| Compound | Space group | Case | Theory | Remark | Result |
|---|---|---|---|---|---|
| Mn3TeO8 | C2/m, No. 12 | neutral missing O atom (v_O) (site 2 of 3), supercell size: 36 atoms | HSE06 | not the ground state | density of electronic states g(E) within roughly 0.4 eV on either side of the Fermi level 0.028 states/eV per atom; spin polarization near the Fermi level 100 %; net magnetic moment of the simulation cell (spin only) 33 μ_B; largest atomic spin magnetic moment 3.548 μ_B |
| ordered InP0.5As0.5(010) surface | Cm, No. 8 | d_slab = 8.5 Å | PBEsol | - | electron affinity 4.0 eV |
| ordered Cd0.5Zn0.5S(110) surface | Pmc2_1, No. 26 | d_slab = 6.8 Å | LDA | - | IP 6.2 eV |
| Al5W2(100) surface | P4/mbm, No. 127 | d_slab = 13.7 Å | r²SCAN | doubtful | density of electronic states g(E) within roughly 0.2 eV on either side of the Fermi level 0.481 states/eV per atom |